Simulation summary

Si dangling bond back-bonded to three Si atoms near the HfO2/Si(001) interface, 0.7 Å into the Si from interface 2, the lower (001) face of Si against HfO2, total charge 0, reaction: Si• + H2O → Si-OH + H | HSE06 hybrid DFT (remark: one path at one site in one model; the bonds that change differ from those named; the released atom ends up bonded, not free; only one step of a longer route, starting from an intermediate; not checked against measurements) | reverse reaction barrier: 1.71 eV
Si(111) with one Br on each top Si atom, etch step (*Si)3SiBr + Cl(g) → Si-Cl-Si, with the radical bridging the two atoms whose bond has parted (Cl• breaking the Si-Si back bond), 1.15 nm² surface cell | HSE06-D3(BJ)//r²SCAN+rVV10 (remark: this method missed its lab check on barriers; a higher saddle may lie on the way; a lower path may exist; any barrier to the etchant's arrival is left out; semilocal DFT tends to lower or remove radicals' barriers; the saddle covers only a later part of the step; the saddle covers only part of the step) | reverse barrier from an intermediate: 0.20 eV
Si0.5Ge0.5(100)-2×1 with one H saturating the dangling bond of each dimer atom, etch step (*Si)Ge(OH)3 + H2O(g) → *SiH + Ge(OH)4(g) (H2O breaking the last Ge-Si back bond; once the site has reacted with 2 H2O), Ge site with initial Ge-O bond lengths of 1.78, 1.79 and 1.80 Å and Ge-Si of 2.39 Å, cleavage of the 2.39 Å bond, 1.22 nm² surface cell | HSE06-D3(BJ)//r²SCAN+rVV10 (remark: r2SCAN+rVV10 missed its lab check on barriers; a lower path may exist; may include the relief of strain in an etched pit; one random arrangement of the alloy) | activation energy of the reverse reaction starting from the adsorbed products: 1.93 eV
threefold-coordinated Ga atom with one dangling bond and three As neighbours, near the interface between Al2O3 and In0.5Ga0.5As(110), 0.8 Å into the In0.5Ga0.5As from interface 2, the lower (110) face of In0.5Ga0.5As against Al2O3, total charge 0, reaction: Ga-H → bare Ga + H in a nearby bond | HISS (remark: one path at one site in one model; the bonds that change differ from those named; the products have a lower arrangement; not checked against measurements) | reverse reaction barrier: 0.51 eV | ΔE_rxn: 1.17 eV